DFT results

Q: What does r2SCAN give for monoclinic barium tin nitride (Ba₆Sn₂N) in P2₁/c?
A: The elastic modulus c46 is -0.2 GPa.